First-principles data

WC gives ZnRh₉Nb₂ [P4/mmm] a D(E) averaged from about 0.4 eV below to about 0.4 eV above E_F of 0.872 states/eV per atom.
r²SCAN+SOC gives a Ti atom occupying a Nb lattice site (TiNb) (site 2 of 2) in IrNb [Pmma] (substituted fraction x = 1/12) a D(E) averaged from about 0.4 eV below to about 0.4 eV above E_F of 0.841 states/eV per atom.
PBEsol predicts that a Hf atom occupying a Sc lattice site (HfSc) (next to 4 Ag, 3 Ga and 1 Zn) in GaZnAg₂Sc₄ [R-3m] (substituted fraction x = 1/16) has a D(E) averaged from about 0.4 eV below to about 0.4 eV above E_F of 0.948 states/eV per atom.
r²SCAN+SOC gives a Pd atom occupying a Cu lattice site (PdCu) (site 1 of 2) in ordered Cu₃In₀.₅Ga₀.₅ [P-6m2] (substituted fraction x = 1/36) a D(E) averaged from about 0.4 eV below to about 0.4 eV above E_F of 0.288 states/eV per atom.